Computed values

gaseous Cu(nacnac)(C2Me2), C2Me2: 2-butyne, nacnac: N,N'-dimethyl-2,4-pentanediiminato; PBE0-D3(BJ); Cu-N bond distance, center to ligand 1.928 Å; Cu-C bond distance, center to ligand 1.930 Å; q(Cu) of the central atom, IAO 0.94 e; q(Cu) of the central atom from Bader analysis 0.72 e